Simulation summary

B/Gd co-doped rocksalt AlN with 8.33% B and 8.33% Gd on the cation sites, fully relaxed Al40B4Gd4N48 supercell, one special quasi-random structure by r2SCAN+rVV10 -> N effective coordination number 4.1, average first-shell bond length of N 1.894 Å